Q: What does PET-OMat-S (machine-learned potential) give for In5N3P2 (space group R3m, no. 160) (remark: without LO-TO splitting)?
A: The highest zone-center phonon is 512 cm⁻¹.

Q: What does hybrid DFT (HSE06) give for Cr substituting for Mn in MnS (space group I-4m2) (1 in 16) (remark: doubtful)?
A: The calculated widest gap near the Fermi level is 2.055 eV.

Experiment gives undoped CsBiS2 (β, CsSbS2 type, P21/c) a band gap of 1.43 eV.
Q: What does hybrid DFT (HSE06) give for a Zr_Bi center in beta-CsBiS2 (1 in every 8 substituted)?
A: The calculated widest gap near the Fermi level is 1.444 eV and the calculated gap between filled and empty levels is 0.000 eV.

Q: What does PBEsol+DMFT give for Sc substituting for Lu in NaLuRuH6 (space group F-43m) (1 in 4)?
A: The largest lasting moment of a d shell in the paramagnet is 0.044 μB and the largest instantaneous moment of a d shell is 1.284 μB.

Task: estimate the DFT (LDA) result for an ordered Ge0.75Si0.25C(010) slab (space group Cm, no. 8) (film 13.0 angstroms in thickness).
Answer: work function 4.99 eV

Q: What does TM give for a neutral Va_Mg center (12-fold site) in CaMg8Cu4 (space group C2/m, no. 12) (vs. pure elements, 26 atoms/cell) (remark: doubtful: it includes the strain energy of another functional's geometry)?
A: The formation energy is 1.18 eV.

Task: estimate the revM11 result for a neutral S vacancy (site 2 of 3) in Pt2S3Se (space group Pm) (24-atom cell) (remark: doubtful).
Answer: calculated widest gap near the Fermi level 4.070 eV and calculated gap between filled and empty levels 4.070 eV

Task: estimate the r2SCAN+rVV10 result for a Fe_Rh center in TiIr6Rh (space group Fm-3m, no. 225) (1 in every 4 substituted).
Answer: density of states within about 0.4 eV of the Fermi level 0.794 states/eV per atom, spin polarisation near the Fermi level -2.15 % and largest spin moment on one atom 3.084 μB

Q: What does SOGGA give for MgZn2S2Se (space group Imm2)?
A: The static dielectric constant is 8.5.

Task: estimate the DFT (PBEsol) result for a neutral Va_Cd center (site 3 of 4) in PbCd7S8 (space group Amm2, no. 38) (supercell size: 32 atoms) (remark: doubtful).
Answer: net spin moment of the cell 0.260 μB and largest spin moment on one atom 0.048 μB

Q: What does DFT (PBEsol) give for a PtFeO2(11-20) slab (space group R-3m, no. 166) (film 6.9 angstroms in thickness) (remark: doubtful)?
A: The surface energy is 1.47 J/m².

Q: What does HSE12 give for a neutral Ge_Sn center (4-fold site) in ordered Sn1.5GeSi0.5N4 (space group Cm, no. 8) (supercell size: 28 atoms)?
A: The calculated widest gap near the Fermi level is 2.272 eV and the calculated gap between filled and empty levels is 2.272 eV.

Q: What does DFT (PBEsol) give for a neutral S_Se center in ordered Cd0.75Zn0.25S0.75Se0.25 (space group Amm2, no. 38) (vs. pure elements, 32 atoms/cell)?
A: The formation energy is -0.32 eV.

Q: What does vdW-DF2 give for ordered WS0.25Te1.75 (space group P3m1, no. 156)?
A: The calculated gap between filled and empty levels is 0.100 eV.

Q: What does r2SCAN+rVV10 give for a neutral Va_Y center in YAlGe (space group I4/mmm, no. 139) (supercell size: 30 atoms)?
A: The density of states within about 0.4 eV of the Fermi level is 0.358 states/eV per atom.

Q: What does DFT (PBEsol) give for BaSn2O3 (space group Imma, no. 74)?
A: The calculated smallest direct gap is 0.741 eV.